DFT results

Calculations on Ni2MnSi (space group No. 221) with PET-OMat-S (machine-learned potential) (remark: not the ground state) yield a V/N of 11.7 Å^3/atom.